| formula | system | functional | remark | result |
|---|---|---|---|---|
| hexagonal wurtzite ZnO(0001) slab between the O-terminated (101) surfaces of two IrO2 electrodes shorted together | 8 cation planes thick, rutile IrO2 strained to fit the film, abrupt single-domain model | HSE06 band edges on the r2SCAN+rVV10 line-up | this method missed its lab check; sensitive to spin; a band edge is near the Fermi level in r2SCAN+rVV10, so carriers may spill into the film | electron injection barrier at the electrode from which the polarization points away 1.19 eV; φ_Bn at the interface where P points from the film into the electrode 0.44 eV; hole Schottky barrier height with polarization pointing away from the interface 1.37 eV; E_F − E_V at the interface that the polarisation points towards 2.12 eV |
| short-circuited W(110)/Pca2_1-Hf0.5Zr0.5O2(001)/W(110) heterostructure | 8 cation planes thick, ordered alloy, bcc W strained to fit the film, abrupt single-domain model, polarization counted from cubic fluorite, with Hf in place of all the outermost cations at its top interface, polarized toward the top interface | LDA on r2SCAN+rVV10 geometries | the same calculation in HSE06 missed its lab check | electron injection barrier at the electrode from which the polarization points away 1.23 eV; φ_Bn at the interface where P points from the film into the electrode 1.64 eV; hole Schottky barrier height with polarization pointing away from the interface 2.77 eV; E_F − E_V at the interface that the polarisation points towards 2.36 eV |
| wurtzite-phase Al0.67Sc0.33N(0001) layer between two molybdenum (110) contacts held at the same potential | 8 cation planes thick, ordered alloy with zigzag chains of the rarer cation, bcc Mo strained to fit the film, abrupt single-domain model, with 1 N removed and 1 O added for each outermost cation at its top interface, polarized toward the top interface | PBEsol with a finer k-mesh on r2SCAN+rVV10 geometries | the same calculation in HSE06 missed its lab check | electron injection barrier at the electrode from which the polarization points away 0.65 eV; φ_Bn at the interface where P points from the film into the electrode 0.66 eV; hole Schottky barrier height with polarization pointing away from the interface 2.06 eV; E_F − E_V at the interface that the polarisation points towards 2.05 eV |
| a shorted capacitor of polar (Pca21) Hf0.5Zr0.5O2 (001) between Ti-ended TiN(111) electrodes | 8 cation planes thick, ordered alloy, rock-salt TiN strained to fit the film, abrupt single-domain model, polarization counted from cubic fluorite, with Sc in place of all the outermost cations and 1/2 O removed for each outermost cation at its top interface, polarized toward the top interface | r2SCAN+rVV10 | the same calculation in HSE06 missed its lab check; electrons in the film probably pin an interface's barrier; the film became distorted at an interface | electron injection barrier at the electrode from which the polarization points away 0.84 eV; φ_Bn at the interface where P points from the film into the electrode 0.36 eV; hole Schottky barrier height with polarization pointing away from the interface 3.75 eV; E_F − E_V at the interface that the polarisation points towards 4.24 eV |
| shorted wurtzite-Al0.67Sc0.33N (0001) capacitor with Pt(111) as the lower and W(110) as the upper electrode | 8 cation planes thick, ordered alloy with zigzag chains of the rarer cation, fcc Pt and bcc W strained to fit the film, abrupt single-domain model, polarized away from the top interface | PBEsol on r2SCAN+rVV10 geometries | the same calculation in HSE06 missed its lab check; an electrode reconstructed | electron injection barrier at the electrode from which the polarization points away 0.79 eV; φ_Bn at the interface where P points from the film into the electrode 1.90 eV; hole Schottky barrier height with polarization pointing away from the interface 2.13 eV; E_F − E_V at the interface that the polarisation points towards 1.02 eV |
| a shorted capacitor of polar (Pca21) Hf0.5Zr0.5O2 (001) between Si-ended CoSi2(001) electrodes | 8 cation planes thick, ordered alloy, fluorite-type CoSi2 strained to fit the film, abrupt single-domain model, polarization counted from cubic fluorite, with 1/2 N added for each outermost cation at its top interface, polarized toward the top interface | r2SCAN+rVV10 | the same calculation in HSE06 missed its lab check; the electrode is strained by up to 5.1% | electron injection barrier at the electrode from which the polarization points away 1.46 eV; φ_Bn at the interface where P points from the film into the electrode 0.99 eV; hole Schottky barrier height with polarization pointing away from the interface 3.13 eV; E_F − E_V at the interface that the polarisation points towards 3.60 eV |
| polar orthorhombic Hf0.5Zr0.5O2(111) thin film (space group Pca2_1) with iridium (111) top and bottom electrodes shorted together | 6 cation planes thick, ordered alloy, fcc Ir strained to fit the film, abrupt single-domain model, polarization counted from cubic fluorite, with 1/2 O added and 1/2 H added for each outermost cation at its top interface, polarized toward the top interface | RPBE on r2SCAN+rVV10 geometries | the same calculation in HSE06 missed its lab check | electron injection barrier at the electrode from which the polarization points away 2.00 eV; φ_Bn at the interface where P points from the film into the electrode 2.62 eV; hole Schottky barrier height with polarization pointing away from the interface 2.14 eV; E_F − E_V at the interface that the polarisation points towards 1.52 eV |
| short-circuited Mo(110)/Pca2_1-ZrO2(001)/Mo(110) heterostructure | 8 cation planes thick, bcc Mo strained to fit the film, abrupt single-domain model, polarization counted from cubic fluorite, with 1/2 O removed and 1/2 F added for each outermost cation at its top interface, polarized away from the top interface | TASK on r2SCAN+rVV10 geometries | the same calculation in HSE06 missed its lab check | electron injection barrier at the electrode from which the polarization points away 1.65 eV; φ_Bn at the interface where P points from the film into the electrode 1.72 eV; hole Schottky barrier height with polarization pointing away from the interface 3.47 eV; E_F − E_V at the interface that the polarisation points towards 3.41 eV |
| a shorted capacitor of wurtzite Al0.75Y0.25N (0001) between Mo(110) electrodes | 8 cation planes thick, ordered alloy with zigzag chains of the rarer cation, bcc Mo strained to fit the film, single domain | r2SCAN+rVV10 | the same calculation in HSE06 missed its lab check; the electrode is strained by up to 5.1%; an interface reacted | electron injection barrier at the electrode from which the polarization points away 0.86 eV; φ_Bn at the interface where P points from the film into the electrode 1.59 eV; hole Schottky barrier height with polarization pointing away from the interface 2.44 eV; E_F − E_V at the interface that the polarisation points towards 1.70 eV |
| shorted capacitor of monoclinic (P21/c) Hf0.5Zr0.5O2 (001) between Ni(001) electrodes | 8 cation planes thick, ordered alloy, clamped to the polar phase's lattice, twofold axis a along the polar phase's long axis, fcc Ni strained to fit the film, abrupt single-domain model | LDA on r2SCAN+rVV10 geometries | the same calculation in HSE06 missed its lab check | mean of the top- and bottom-electrode barrier heights for electrons 1.02 eV; p-type SBH (average of both contacts) 2.72 eV |
| wurtzite-phase Al0.67Sc0.33N(0001) layer between two tungsten (110) contacts held at the same potential | 8 cation planes thick, ordered alloy with zigzag chains of the rarer cation, bcc W strained to fit the film, abrupt single-domain model, with 1/3 N added for each outermost cation at its top interface, polarized toward the top interface | RPBE on r2SCAN+rVV10 geometries | the same calculation in HSE06 missed its lab check | electron injection barrier at the electrode from which the polarization points away 0.82 eV; φ_Bn at the interface where P points from the film into the electrode 1.43 eV; hole Schottky barrier height with polarization pointing away from the interface 2.18 eV; E_F − E_V at the interface that the polarisation points towards 1.57 eV |
| a shorted capacitor of tetragonal (P4mm) PbTiO3 (001) on SrO-ended SrRuO3(001) and under Pd(001) | 17 cation planes thick, ending in TiO2, cubic perovskite SrRuO3 and fcc Pd strained to fit the film, abrupt single-domain model, polarized toward the top interface | r2SCAN+rVV10 | the same calculation in HSE06 missed its lab check; sensitive to spin; a band edge is near the Fermi level in r2SCAN+rVV10, so carriers may spill into the film | electron injection barrier at the electrode from which the polarization points away 1.44 eV; φ_Bn at the interface where P points from the film into the electrode 0.05 eV; hole Schottky barrier height with polarization pointing away from the interface 0.48 eV; E_F − E_V at the interface that the polarisation points towards 1.87 eV |
| a shorted capacitor of wurtzite Al0.67Sc0.33N (0001) between Pt(111) electrodes | 8 cation planes thick, ordered alloy with zigzag chains of the rarer cation, fcc Pt strained to fit the film, abrupt single-domain model, with Sc in place of all the outermost cations at its top interface, polarized away from the top interface | HSE06 band edges on the r2SCAN+rVV10 line-up | this method missed its lab check | electron injection barrier at the electrode from which the polarization points away 2.63 eV; φ_Bn at the interface where P points from the film into the electrode 2.45 eV; hole Schottky barrier height with polarization pointing away from the interface 1.45 eV; E_F − E_V at the interface that the polarisation points towards 1.63 eV |
| short-circuited WN(0001)/Hf0.5Zr0.5O2(001)/WN(0001) capacitor with a polar Pca2_1 film and N-terminated electrodes | thickness = 8 cation planes, ordered alloy configuration, misfit strain applied to the NiAs-type WN electrodes, abrupt interfaces and a single domain assumed, polarization w.r.t. nonpolar cubic fluorite | LDA on r2SCAN+rVV10 geometries | the same calculation in HSE06 missed its lab check; the electrode is strained by up to 7.2%; the relaxation didn't fully converge; an electrode reconstructed | electron injection barrier at the electrode from which the polarization points away 0.96 eV; φ_Bn at the interface where P points from the film into the electrode 2.74 eV; E_F − E_V at the interface that the polarisation points towards 1.29 eV |
| short-circuited MoN(0001)/Al0.86Sc0.14N(0001)/MoN(0001) capacitor with a wurtzite film and Mo-terminated electrodes | 8-cation-layer monodomain film, minority cations ordered in zigzag chains, sharp interfaces, NiAs-structure MoN electrodes strained to the film lattice | PBEsol on r2SCAN+rVV10 geometries | the same calculation in HSE06 missed its lab check | electron injection barrier at the electrode from which the polarization points away 1.23 eV; φ_Bn at the interface where P points from the film into the electrode 1.79 eV; hole Schottky barrier height with polarization pointing away from the interface 2.18 eV; E_F − E_V at the interface that the polarisation points towards 1.61 eV |
| short-circuited Cu(001)/PbZr0.5Ti0.5O3(001)/Cu(001) capacitor with a tetragonal P4mm film | 16 cation planes thick, ending in (Zr,Ti)O2 below and PbO above, ordered alloy, fcc Cu strained to fit the film, single domain, polarized toward the top interface | PBEsol with a finer k-mesh on r2SCAN+rVV10 geometries | the same calculation in HSE06 missed its lab check | electron injection barrier at the electrode from which the polarization points away 1.20 eV; φ_Bn at the interface where P points from the film into the electrode 0.77 eV; hole Schottky barrier height with polarization pointing away from the interface 1.20 eV; E_F − E_V at the interface that the polarisation points towards 1.63 eV |
| a shorted capacitor of wurtzite Al0.75Y0.25N (0001) between B-ended ZrB2(0001) electrodes | 8 cation planes thick, ordered alloy with zigzag chains of the rarer cation, AlB2-type ZrB2 strained to fit the film, abrupt single-domain model | LDA on r2SCAN+rVV10 geometries | the same calculation in HSE06 missed its lab check; the electrode is strained by up to 5.6% | electron injection barrier at the electrode from which the polarization points away 0.79 eV; φ_Bn at the interface where P points from the film into the electrode 1.73 eV; hole Schottky barrier height with polarization pointing away from the interface 1.99 eV; E_F − E_V at the interface that the polarisation points towards 1.05 eV |
| a shorted capacitor of wurtzite Al0.86Sc0.14N (0001) between Ta(111) electrodes | 8 cation planes thick, ordered alloy with zigzag chains of the rarer cation, bcc Ta strained to fit the film, abrupt single-domain model | LDA on r2SCAN+rVV10 geometries | the same calculation in HSE06 missed its lab check; an electrode reconstructed | electron injection barrier at the electrode from which the polarization points away 1.34 eV; φ_Bn at the interface where P points from the film into the electrode 1.22 eV; hole Schottky barrier height with polarization pointing away from the interface 1.86 eV; E_F − E_V at the interface that the polarisation points towards 1.98 eV |
| polar orthorhombic Hf0.5Zr0.5O2(111) thin film (space group Pca2_1) with platinum (111) top and bottom electrodes shorted together | 6 cation planes thick, ordered alloy, fcc Pt strained to fit the film, abrupt single-domain model, polarization counted from cubic fluorite, with Y in place of all the outermost cations and 1/2 O removed for each outermost cation at its top interface, polarized toward the top interface | r2SCAN+rVV10 | the same calculation in HSE06 missed its lab check; an electrode reconstructed | electron injection barrier at the electrode from which the polarization points away 2.36 eV; φ_Bn at the interface where P points from the film into the electrode 2.71 eV; hole Schottky barrier height with polarization pointing away from the interface 2.17 eV; E_F − E_V at the interface that the polarisation points towards 1.82 eV |
| shorted capacitor of tetragonal (P4mm) PbTiO3 (001) between Ru(0001) electrodes | 11 cation planes thick, ending in TiO2, hcp Ru strained to fit the film, abrupt single-domain model | RPBE on r2SCAN+rVV10 geometries | the same calculation in HSE06 missed its lab check; a band edge is near the Fermi level in r2SCAN+rVV10, so carriers may spill into the film; electrons in the film probably pin an interface's barrier | electron injection barrier at the electrode from which the polarization points away 0.18 eV; φ_Bn at the interface where P points from the film into the electrode 0.03 eV; hole Schottky barrier height with polarization pointing away from the interface 1.59 eV; E_F − E_V at the interface that the polarisation points towards 1.74 eV |
| short-circuited Mo(111)/Pca2_1-Hf0.5Zr0.5O2(001)/Mo(111) heterostructure | 8-cation-layer monodomain ordered-alloy film, abrupt interfaces, body-centered cubic molybdenum strained to match, cubic fluorite as the polarization reference | PBEsol with a finer k-mesh on r2SCAN+rVV10 geometries | the same calculation in HSE06 missed its lab check; the electrode is strained by up to 6.3%; an electrode reconstructed | electron injection barrier at the electrode from which the polarization points away 1.08 eV; φ_Bn at the interface where P points from the film into the electrode 2.09 eV; E_F − E_V at the interface that the polarisation points towards 1.97 eV |
| wurtzite ZnO(0001) capacitor with Zr(0001) electrodes under short-circuit boundary conditions | t = 8 cation planes, hcp Zr with in-plane lattice set to the film's, uniformly polarized | PBEsol on r2SCAN+rVV10 geometries | the same calculation in HSE06 missed its lab check; an interface reacted; sensitive to the k-mesh; a band edge is near the Fermi level in r2SCAN+rVV10, so carriers may spill into the film | electron injection barrier at the electrode from which the polarization points away -0.45 eV; φ_Bn at the interface where P points from the film into the electrode -0.48 eV; hole Schottky barrier height with polarization pointing away from the interface 1.16 eV; E_F − E_V at the interface that the polarisation points towards 1.19 eV |
| hexagonal wurtzite Al0.67Sc0.33N(0001) slab between the Ti-terminated (111) surfaces of two TiN electrodes shorted together | 8 cation planes thick, ordered alloy with zigzag chains of the rarer cation, rock-salt TiN strained to fit the film, abrupt single-domain model, with Sc in place of all the outermost cations at its top interface, polarized away from the top interface | PBEsol on r2SCAN+rVV10 geometries | the same calculation in HSE06 missed its lab check; the electrode is strained by up to 5.6%; carriers spilled into the film in r2SCAN+rVV10, so barriers and fields reflect a pinned band edge, not the interface | electron injection barrier at the electrode from which the polarization points away -0.59 eV; φ_Bn at the interface where P points from the film into the electrode 1.62 eV; hole Schottky barrier height with polarization pointing away from the interface 3.65 eV; E_F − E_V at the interface that the polarisation points towards 1.44 eV |
| shorted capacitor of tetragonal (P4mm) BaTiO3 (001) on SrO-ended SrRuO3(001) and under TiN(001) | 17 cation planes thick, ending in TiO2, cubic perovskite SrRuO3 and rock-salt TiN strained to fit the film, abrupt single-domain model, polarized away from the top interface | TASK on r2SCAN+rVV10 geometries | the same calculation in HSE06 missed its lab check; the top electrode is strained by up to 6.1%; sensitive to the k-mesh; sensitive to spin; a band edge is near the Fermi level in r2SCAN+rVV10, so carriers may spill into the film; electrons in the film probably pin an interface's barrier | electron injection barrier at the electrode from which the polarization points away 0.14 eV; φ_Bn at the interface where P points from the film into the electrode 0.18 eV; hole Schottky barrier height with polarization pointing away from the interface 2.49 eV; E_F − E_V at the interface that the polarisation points towards 2.45 eV |